First-principles data

formula, system, functional, remark, result
gas-phase reaction Si(NMe2)3(OMe) → SiH(NMe2)3 + HCHO, -, r2SCAN-D4//PBE0-D3(BJ), not checked against measurements, "ΔH‡ (298 K), one step 293.6 kJ/mol"
SiHCl3 on clean Ge(100)-p(2×2) with buckled dimers, "coverage 0.78 per nm², intact", rev-vdW-DF2//r2SCAN+rVV10, "the same calculation in r2SCAN+rVV10 missed its lab check; at best metastable, as a reacted form is lower in r2SCAN+rVV10", adsorption energy (negative if bound) -0.41 eV
gas-phase reaction MgCp(hmds) → MgCp + hmds, hmds: bis(trimethylsilyl)amido, PBE0-D3(BJ), -, initial-state Mg-N bond length for the ligand that is lost 1.924 Å; total Wiberg-Mayer bond order to the leaving ligand 0.35; relaxed force constant of the bond that breaks 227 N/m; total Bader charge of the departing ligand in the reactant complex -0.86 e; vertical electronic dissociation energy (unrelaxed fragments) 402 kJ/mol
Ti(HI)(NH)I* dissociation into Ti(NH)I* and HI* on the N/Ti-terminated TiN(100) surface, -, RPBE//rev-vdW-DF2, -, activation barrier relative to the adsorbed reactant 0.28 eV
cubic rocksalt (B1) Al0.67Sc0.33N with 2.08% yttrium substitution on the cation sublattice, "stress-free, one quasi-random Al31Sc16YN48 cell", PBEsol, not checked against measurements, a-axis length 4.233 Å
"vacancy-compensated Er-doped Pca2₁ Hf0.5Zr0.5O2, Er on 6.25% of cation sites and vacancies on 1.56% of O sites", "(111) film at +2% biaxial strain, one quasi-random Hf15Zr15Er2O63 cell", r2SCAN, not checked against measurements, average low-frequency dielectric constant at constant strain 27.2; static relative permittivity ε_r along the film normal at constant strain 25.5; average ion-clamped dielectric constant ε_∞ 4.79; clamped static relative permittivity along a (long axis) 21.6; static dielectric constant along b at fixed strain 28.6; clamped static relative permittivity along the polar axis c 31.5
the gas-phase protolysis MoCp(CO)2(NO) + CH3OH → Mo(CH3O)(CO)2(NO) + CpH, -, ωB97M-V//ωB97X-D3(BJ), this method missed its lab check on activation energies; the saddle lies below the separated products, activation enthalpy ΔH‡ at 298 K for the singlet pathway from isolated reactants 133.3 kJ/mol
monoclinic Ga2O3, "C-on-O substitution (C_O), on the O site with 3 Ga neighbours at a mean 1.87 Å, net spin 0 μB at charge 0 and 1 μB at charge -1", HSE06, such energies were too low in their lab check, "E_opt (vertical), electron photoionization to the conduction band from charge -1 2.22 eV"